ScCo$_2$Sb (scandium cobalt antimonide) (Fm$\bar{3}$m, no. 225) by r2SCAN -> magnetisation 0.39 T, spin polarisation at Fermi level 100 %
VMn2Pd6 (Fmmm) by r2SCAN -> plasma frequency 3.36 eV, rms Fermi velocity 4.46 ×10⁵ m/s, resistivity times mean free path 22.5 ×10⁻¹⁶ Ω m², lowest plasma frequency 2.16 eV, highest plasma frequency 4.06 eV, resistivity times mean free path along best axis 15.8 ×10⁻¹⁶ Ω m²
Fe3Pt (I4/mmm) by r2SCAN -> sizes of spin moments (with spin-orbit coupling, Pt) 0.43 μB, net spin moment (with spin-orbit coupling) 9.28 μB per formula unit
RbU2O6 (Imma) by r²SCAN+U -> net magnetic moment 0.00 μB/atom
As1 Gd1 O3 (P2$_1$/c, no. 14) by r2SCAN -> energy above hull 43 meV/atom, cohesive energy 5.63 eV/atom, density 7.17 g/cm³
Na$_4$ErY$_3$Se$_8$ (sodium erbium yttrium selenide) (R$\bar{3}$m, no. 166) by r²SCAN+rVV10 -> energy above hull 0.0 meV/atom, density 4.80 g/cm³
ScHfZnAl intermetallic (F$\bar{4}$3m, no. 216) by r2SCAN -> states at the Fermi level 0.45 per eV per atom
B1 Ca3 I3 N2 (R32, no. 155) by r²SCAN+rVV10 -> nearest neighbours (B–N) 1.33 Å, nearest neighbours (Ca–N) 2.32 Å, nearest neighbours (Ca–I) 3.16 Å
Zn2Rh4HfMg (No. 123) by r2SCAN -> volume 14.5 Å³/atom
C$_{15}$H$_{18}$O$_7$ (P2$_1$, no. 4) by r²SCAN+rVV10 shifted to the HSE06 gap -> refractive index at 589 nm (at 45° from c) 1.58, refractive index at 589 nm (along b) 1.67, refractive index at 589 nm (at 27° from a) 1.68
Fr2 S2 Se1 V1 (C2/m, no. 12) by r²SCAN+rVV10 -> nearest neighbours (V–S) 2.14 Å, nearest neighbours (V–Se) 2.28 Å, nearest neighbours (Fr–S) 3.56 Å
AcCuPuO$_6$ (actinium copper plutonium oxide) (C2, no. 5) by HSE06 -> theoretical least direct gap 2.55 eV